r2SCAN predicts that a freestanding 0.77 nm (100) film of Ir (Fm-3m) (4 atomic layers thick, top surface covered by an ordered hydrogen overlayer at 6.7 atoms nm⁻²) (remark: this method missed its lab check on elements' work functions) has a work function (mean of the top and bottom faces) of 5.66 eV. scalar-relativistic LDA gives an isolated pair of neutral Se atoms (lowest electronic state found, relative to the separate atoms) (remark: not checked against measurements) an interaction energy (1.2 Å apart) of 53.35 eV, an interaction energy (1.3 Å apart) of 33.00 eV, an interaction energy (1.4 Å apart) of 19.28 eV, an interaction energy (1.5 Å apart) of 10.10 eV, an interaction energy (1.6 Å apart) of 4.052 eV and an interaction energy (1.8 Å apart) of -2.299 eV. r2SCAN-D4//ωB97X-D3(BJ) predicts that the gas-phase dissociative ionization e⁻ + SnF4(NH3) → SnF3(NH3) + F⁺ + 2 e⁻ (remark: not checked against measurements) has a thermochemical threshold energy at 0 K of 22.26 eV. r2SCAN predicts that a Cl interstitial defect in Si2N2O (Cmc21) (lowest-energy state along the hop path) (remark: not checked against measurements) has a relaxation volume (charge -1, Fermi level at the valence band top) of 17.6 Å³ and a relaxation volume (charge -1, Fermi level at the conduction band bottom) of 6.9 Å³.